Crystal, Theory, Remark, Thermochemical reaction threshold ΔE(0 K) [eV]
electron-induced heterolytic cleavage SeO₂Cl₂ → SeO₂Cl⁺ + Cl⁻ with isomerization of the cation in the gas phase, ωB97M-V//ωB97X-D3(BJ), not checked against measurements, 7.98
gas-phase dissociative electron attachment e⁻ + MoCp(allyl) → MoCp⁻ + allyl, r²SCAN-D4//ωB97X-D3(BJ), not checked against measurements; a ground state's spin is unsure, 2.37
the gas-phase dissociative ionization e⁻ + Al(vinyl) → Al + C2H3⁺ + 2 e⁻, CCSD(T)//ωB97X-D3(BJ), not checked against measurements, 12.04
gas-phase dissociative ionization e⁻ + TaCl4(OSiMe3) → TaCl3(OSiMe3) + Cl⁺ + 2 e⁻, B2GP-PLYP-D3(BJ)//ωB97X-D3(BJ), not checked against measurements, 16.98